First-principles data

Task: estimate the LDA result for a neutral Al vacancy in LaTi2AlO6 (Pmc21) (40-atom cell, from the pure elements) (remark: doubtful: it includes the strain energy of another functional's geometry).
Answer: formation energy -0.3 eV

Q: What does MACE-MPA-0+D3(BJ) (machine-learned potential) give for a neutral Al-on-As antisite (site 1 of 5) in Al$_2$GaIn$_2$As$_5$ (No. 44) (30-atom cell, chemical potentials of the pure elements)?
A: The formation energy is 2.1 eV.